Calculated properties

| Crystal | System | Functional | Remark | Transition-state energy referenced to the vapour-phase reactant [eV] |
|---|---|---|---|---|
| the reaction Ru(C2H5)Cp(CO)2* → Ru(CH3CH)Cp(CO)2* + H* on Ru(0001) precovered with 3.1 C2H5 per nm² | 1.59 nm² cell | r²SCAN+rVV10//rev-vdW-DF2 | the same calculation in rev-vdW-DF2 missed its lab check on clean surfaces' barriers; the barrier may be too high, as the path starts above the reactants' lowest state; any barrier to entering the layer is left out | -2.46 |
| the reaction (CH3)3CNH2* → (CH3)3CNH* + H* on Mo(110) precovered with 1.1 PhMe per nm² | 1.75 nm² cell | optB88-vdW//rev-vdW-DF2 | the same calculation in rev-vdW-DF2 missed its lab check on clean surfaces' barriers; any barrier to entering the layer is left out | -0.59 |